When CsBiW2O8 [P-3] is calculated with DFT (r2SCAN), the energy of formation is -2.1 eV per atom.